DFT results

gaseous Nb(O)Et3⁺ (doublet, rearranged, cation of: triethyloxoniobium) was studied in ωB97X-D3(BJ), where its ZPVE equals 5.310 eV. gaseous AsMe2(OSiMe3)⁻ (doublet, in loosely held pieces, anion of: dimethyl(trimethylsiloxy)arsine) was studied in ωB97X-D3(BJ) (remark: the ion is at best metastable), where its ZPVE equals 5.096 eV. Within ωB97X-D3(BJ), gaseous SbCl2(OtBu) (name: (tert-butoxo)dichloroantimony) is found to have a ZPVE of 3.516 eV. gaseous PtF(acac) (name: (acetylacetonato)fluoroplatinum) was studied in ωB97X-D3(BJ), where its ZPVE equals 3.166 eV. Within ωB97X-D3(BJ), gaseous Ge(Me-amd)2 (name: bis(N,N'-dimethylacetamidinato)germanium) is found to have a ZPVE of 7.169 eV. Within ωB97X-D3(BJ), gaseous PdF(hfac)⁺ (doublet, cation of: fluoro(hexafluoroacetylacetonato)palladium) is found to have a ZPVE of 1.875 eV. Within ωB97X-D3(BJ), gaseous NbF4(NHtBu)⁺ (doublet, cation of: (tert-butylamido)tetrafluoroniobium) (remark: the ion is at best metastable) is found to have a ZPVE of 4.017 eV. Within ωB97X-D3(BJ), gaseous TaCl3(OiPr)2⁻ (doublet, anion of: trichlorodiisopropoxotantalum) is found to have a ZPVE of 5.451 eV. Within ωB97X-D3(BJ), gaseous Pt(NH2)(acac)⁻ (doublet, anion of: (acetylacetonato)(amido)platinum) is found to have a ZPVE of 3.717 eV. gaseous ZrF4(AsH3)⁻ (doublet, in loosely held pieces, anion of: (arsine)tetrafluorozirconium) was studied in ωB97X-D3(BJ), where its ZPVE equals 0.827 eV. Within ωB97X-D3(BJ), gaseous Sb(NHMe)3 (name: tris(methylamido)antimony) is found to have a ZPVE of 4.428 eV.